- Ru3CoNi2Al6 (space group Amm2), Pd substituting for Ru (next to 8 Al, 2 Co, 1 Ni and 3 Ru), 1 in 6: DFT (PBEsol) ΔE_sub -0.55 eV
- Cs2ZrBr5I (space group I4mm), Ba on the Cs site (Ba_{Cs}), 1 out of 8: DFT (PBEsol) M_tot per cell 1 Bohr magnetons, largest atomic spin magnetic moment 0.209 Bohr magnetons
- PtNiSn2 (space group P4mm): DFT (PBEsol) density of states within about 0.4 eV of the Fermi energy 0.365 states/eV per atom
- chalcopyrite ZnGeP2, Co on the Ge site (Co_{Ge}), 1 out of 8: PBEsol+SOC M_tot per cell 0.997 Bohr magnetons, largest atomic spin magnetic moment 0.657 Bohr magnetons, maximum absolute m_orb over all atomic sites 0.022 Bohr magnetons
- Mg2Al2S2Se3, free-standing 2D crystal: DFT (PBEsol) electron affinity 3.24 eV
- Mg2PdBi (space group P4/mmm), (110) surface, 7.0 Å film: DFT-LDA work function φ 4.16 eV
- La3PSe2 (001) surface (space group Immm), 6.4 Å thick layer: DFT (PBEsol) density of states within about 0.2 eV of the Fermi energy 0.373 states/eV per atom
- TaW6 (101) surface (space group I4/mmm), 9.4 Å thick layer: DFT (PBEsol) calculated bandgap energy 0.00 eV
- KTlSe2 (space group I4/mcm), neutral Ne interstitial defect (Ne_{i}), supercell size: 32 atoms, reference: pure elements: DFT (r2SCAN) E_f 1.20 eV
- Ca2Au4Ga3Sn (space group C222), Cu substituting for Au (site 3 of 3), 1 in 12: HSE12 density of states within about 0.4 eV of the Fermi energy 0.303 states/eV per atom
- CdSe (101) surface (space group P42/mnm), 11.2 Å thick layer: HISS VBM depth below vacuum 6.58 eV; vs observed: CdSe (wurtzite, P63mc): ionisation energy 6.62 eV (photothreshold)
- CaPd2PAs (100) surface (space group I4mm), 4.2 Å thick layer: r2SCAN+D3(BJ) work function φ 3.94 eV
- ordered GaAs0.5Sb0.5 (110) surface (space group Pmn21), 8.1 Å thick layer: DFT (r2SCAN) electron affinity 4.09 eV
- NbWSe2Te2 (space group P3m1): rev-vdW-DF2 a-axis length 3.490 Å, c-axis lattice parameter 27.00 Å
- HfNb2VC4 (space group I4/mmm), (100) surface, 8.9 Å film: r2SCAN+SOC work function φ 3.60 eV
- ordered Ga0.625Al0.375Sb (space group Cmm2), neutral Al-on-Sb antisite (Al_{Sb}) (next to 2 Al and 2 Ga), 32-atom host supercell: DFT (r2SCAN) mean radial shift ⟨Δr⟩ of the defect's first neighbours (negative if inward) -0.083 Å, maximum host-atom displacement 0.112 Å
- Sr2Cu3Al6 (space group P-62m), (10-10) surface, 20.1 Å film: HSEsol+SOC (remark: doubtful) density of states within about 0.2 eV of the Fermi energy 0.264 states/eV per atom
- TiCoP (space group Pnma): HSEsol calculated bandgap energy 0.00 eV
- BaMg2S3 (space group Immm): DFT (PBEsol) hole effective mass (harmonic mean over directions) 0.488 m0, modulus of rigidity (Hill average) 32.34 GPa, E_Hill 81.85 GPa, VRH Poisson's ratio 0.266, polycrystalline P-wave velocity 5.408 km s⁻¹
- RbK2SbBr6 (space group R3), neutral vacancy on the K sublattice (V_{K}) (site 1 of 2), supercell size: 40 atoms, reference: pure elements: DFT (PBEsol) E_f 4.06 eV
- Lu2TlF7 (100) surface (space group Cmmm), 3.4 Å thick layer: DFT (r2SCAN) electron affinity 2.82 eV
- Hf2RuSi2 (space group P4/mbm), (100) surface, 9.4 Å film: hybrid DFT (HSE06) density of states within about 0.2 eV of the Fermi energy 0.432 states/eV per atom
- Sc2MnRh3 (100) surface (space group Cmmm), 6.5 Å thick layer: DFT-LDA (remark: doubtful: it includes the strain energy of another functional's geometry) E_surf 2.28 J m⁻²
- GaBP2 (space group P3m1), neutral P-on-Ga antisite (P_{Ga}) (site 1 of 2), supercell size: 32 atoms, reference: pure elements: MACE-MPA-0 (machine-learned potential) E_f 0.40 eV
- MgCd2Hg2S5 (space group Imm2), (100) surface, 8.2 Å film: r2SCAN+D3(BJ)-ATM+SOC (remark: doubtful: it includes the strain energy of another functional's geometry) E_surf 0.49 J m⁻²
- Pb4SSe3 (space group P21/m), neutral S vacancy, 32-atom cell, from the pure elements: r2SCAN+rVV10+SOC E_f 2.31 eV
- ZrW2MoN2 (110) surface (space group P4mm), 6.4 Å thick layer: r2SCAN+rVV10 density of states within about 0.2 eV of the Fermi energy 0.654 states/eV per atom
- VRuAg2 (100) surface (space group P4/nmm), 8.8 Å thick layer: r2SCAN+SOC density of states within about 0.2 eV of the Fermi energy 0.461 states/eV per atom
- Fe2Co2Al7 (100) surface (space group C2/m), 8.9 Å thick layer: DFT (r2SCAN) calculated bandgap energy 0.00 eV
- Sc2Cu5NiGe (space group Cm): DFT (PBEsol) density of states within about 0.4 eV of the Fermi energy 0.492 states/eV per atom, alloy formation enthalpy from the C2/m parent compounds Sc2Ni6Ge and Sc2Cu6Ge -12.22 meV atom⁻¹
- V4AuAlC2 (11-20) surface (space group P-6m2), 4.3 Å thick layer: DFT (r2SCAN) density of states within about 0.2 eV of the Fermi energy 0.541 states/eV per atom
- ZrGeO4 (010) surface (space group P21/c), 9.3 Å thick layer: DFT (PBEsol) electron affinity 4.76 eV